First-principles data

* Ge$_4$VW (C2/m, no. 12): BEEF-vdW density of states within about 0.2 eV of the Fermi energy 0.401 states/eV per atom
* D03-ordered AlFe$_3$, under biaxial strain of +3.6% in the (111) plane: LDA density of states within about 0.2 eV of the Fermi energy 1.117 states/eV per atom, mean Fermi speed 2.267 10⁵ m/s, spin polarization P close to the Fermi level -53.30 %, maximum local spin moment 2.463 Bohr magnetons, E$_{strained}$ − E$_{unstrained}$ 40.44 meV/atom, average in-plane stress (σ$_{xx}$ + σ$_{yy}$)/2 (tensile > 0) 14.88 GPa; vs experimental value: unstrained AlFe3 (D03, Fm-3m): ordered moment = 2.14 μB (for Fe, the other Fe site, not Fe1)
* CoO$_2$Sn (P6$_3$/mmc, no. 194): BLYP density of states within about 0.2 eV of the Fermi energy 0.198 states/eV per atom
* NiRhW$_2$ (Pmm2, no. 25): LDA density of states within about 0.2 eV of the Fermi energy 0.674 states/eV per atom, mean Fermi speed 4.342 10⁵ m/s
* LaPtSn (P-6m2, no. 187): r2SCAN density of states within about 0.2 eV of the Fermi energy 0.462 states/eV per atom, mean Fermi speed 4.758 10⁵ m/s
* D022 Al$_3$Ta, [100], [001] shear strain component = +0.75%: HSE06 density of states within about 0.2 eV of the Fermi energy 0.108 states/eV per atom, E$_{strained}$ − E$_{unstrained}$ 0.317 meV/atom, shear stress component 0.865 GPa
* Al$_3$Cu$_3$Pt$_2$ (P-62m, no. 189): SCAN+rVV10 density of states within about 0.2 eV of the Fermi energy 0.255 states/eV per atom
* Ru7Ir (P-6m2): r2SCAN+SOC density of states within about 0.2 eV of the Fermi energy 0.742 states/eV per atom
* W4SiC2P (P-6m2), on the lattice of Nb4SiC2P: HSE06 density of states within about 0.2 eV of the Fermi energy 0.439 states/eV per atom
* Nb$_3$Ni$_2$Ta (Amm2, no. 38), under biaxial strain of -1.6% in the (100) plane: HISS density of states within about 0.2 eV of the Fermi energy 0.597 states/eV per atom, E$_{strained}$ − E$_{unstrained}$ 4.426 meV/atom, average in-plane stress (σ$_{xx}$ + σ$_{yy}$)/2 (tensile > 0) -2.591 GPa
* AuCu$_4$Rh (F-43m, no. 216): vdW-DF-cx density of states within about 0.2 eV of the Fermi energy 0.422 states/eV per atom
* GeLu$_3$S$_2$ (P-3m1, no. 164), same cell size and shape as Sc$_3$GeS$_2$: PBEsol density of states within about 0.2 eV of the Fermi energy 0.429 states/eV per atom, Drude plasma energy ħω_p averaged over directions 4.121 eV, in-plane Drude plasma frequency 4.343 eV, intraband plasma frequency ω$_p$ (E ∥ c) 3.638 eV, direction-averaged ρλ 17.08 10⁻¹⁶ Ω m², basal-plane resistivity scaling figure of merit (ρ$_{0λ}$) 15.44 10⁻¹⁶ Ω m²
* D022 Al$_3$Nb, under biaxial strain of -2.4% in the (110) plane: HSE06 density of states within about 0.2 eV of the Fermi energy 0.112 states/eV per atom, E$_{strained}$ − E$_{unstrained}$ 21.30 meV/atom, average in-plane stress (σ$_{xx}$ + σ$_{yy}$)/2 (tensile > 0) -9.500 GPa
* Ag$_5$Sr (F-43m, no. 216), same cell size and shape as LaAg$_5$: vdW-DF-cx density of states within about 0.2 eV of the Fermi energy 0.503 states/eV per atom
* HgPSb (Cm, no. 8): r2SCAN+D3(BJ) density of states within about 0.2 eV of the Fermi energy 0.077 states/eV per atom
* Ga$_4$NP$_2$Sb (Pmm2, no. 25): HSE06 density of states within about 0.2 eV of the Fermi energy 0.050 states/eV per atom, shear modulus (VRH average) 50.89 GPa, Young's modulus E in the Hill approximation 128.2 GPa, VRH Poisson's ratio 0.260, Vickers hardness (empirical model) 7.684 GPa, longitudinal sound velocity v$_l$ (polycrystalline) 5.569 km/s
* D022 Ni$_3$Ta (I4/mmm, no. 139), under biaxial strain of -1.2% in the (001) plane: HSE06 density of states within about 0.2 eV of the Fermi energy 0.250 states/eV per atom, mean Fermi speed 6.464 10⁵ m/s, E$_{strained}$ − E$_{unstrained}$ 4.278 meV/atom, average in-plane stress (σ$_{xx}$ + σ$_{yy}$)/2 (tensile > 0) -4.742 GPa
* Ir$_2$RhZn (I-4m2, no. 119): HSE06 density of states within about 0.2 eV of the Fermi energy 0.440 states/eV per atom, mean Fermi speed 5.483 10⁵ m/s
* N$_3$VW$_2$ (R32, no. 155): HSE12 density of states within about 0.2 eV of the Fermi energy 0.387 states/eV per atom
* AgAuIn$_2$ (P-3m1, no. 164), same cell size and shape as PdAuIn$_2$: PBEsol density of states within about 0.2 eV of the Fermi energy 0.394 states/eV per atom, mean Fermi speed 10.72 10⁵ m/s, Drude plasma energy ħω_p averaged over directions 8.162 eV, in-plane Drude plasma frequency 8.522 eV, intraband plasma frequency ω$_p$ (E ∥ c) 7.389 eV, direction-averaged ρλ 8.797 10⁻¹⁶ Ω m²
* IrNiSi$_2$ (Pmc2$_1$, no. 26): r2SCAN density of states within about 0.2 eV of the Fermi energy 0.304 states/eV per atom
* Ca3In2Sn (Cmmm): BEEF-vdW (remark: doubtful) density of states within about 0.2 eV of the Fermi energy 0.406 states/eV per atom
* Ag$_5$Fe$_4$ (I4/mmm, no. 139): r2SCAN density of states within about 0.2 eV of the Fermi energy 0.454 states/eV per atom, spin polarization P close to the Fermi level -41.43 %, maximum local spin moment 2.956 Bohr magnetons
* ZrMoZn6 (P4/mmm): r2SCAN+rVV10 density of states within about 0.2 eV of the Fermi energy 0.599 states/eV per atom
* TaPd2Ga (P4/mmm): PBEsol density of states within about 0.2 eV of the Fermi energy 0.627 states/eV per atom, mean Fermi speed 5.037 10⁵ m/s, shear modulus (VRH average) 65.81 GPa, Young's modulus E in the Hill approximation 177.8 GPa, elastic constant C$_{11}$ 271.0 GPa, elastic constant C$_{12}$ 148.8 GPa
* CuGa$_2$Mg$_6$ (P-62m, no. 189): r2SCAN density of states within about 0.2 eV of the Fermi energy 0.352 states/eV per atom
* Hf2WB2 (P4/mbm), on the lattice of Ta2WB2: PBEsol+SOC density of states within about 0.2 eV of the Fermi energy 0.444 states/eV per atom
* InNSc$_2$Y (P4/mmm, no. 123), uniaxial strain ε = +1.5% along [110]: HSE12 density of states within about 0.2 eV of the Fermi energy 0.379 states/eV per atom, E$_{strained}$ − E$_{unstrained}$ 3.037 meV/atom, σ$_{uniaxial}$ (tensile > 0) 3.329 GPa
* Zr5CN4 (P-6m2), on the lattice of Nb5CN4: rev-vdW-DF2 density of states within about 0.2 eV of the Fermi energy 0.573 states/eV per atom
* C$_4$Ru$_2$TiW (Pmm2, no. 25): PBEsol density of states within about 0.2 eV of the Fermi energy 0.272 states/eV per atom, shear modulus (VRH average) 210.1 GPa, Young's modulus E in the Hill approximation 524.3 GPa, VRH Poisson's ratio 0.248, longitudinal sound velocity v$_l$ (polycrystalline) 7.845 km/s, transverse elastic wave velocity in the polycrystal 4.542 km/s
* HfSi$_2$W (P2$_1$/m, no. 11): HSE06 density of states within about 0.2 eV of the Fermi energy 0.172 states/eV per atom
* AgAu$_2$CuIn$_2$ (P-4m2, no. 115): r2SCAN+rVV10 density of states within about 0.2 eV of the Fermi energy 0.355 states/eV per atom